Simulation summary

Calculations on B2AsSb in #160 with DFT-r2SCAN yield a bulk modulus B of 119 GPa.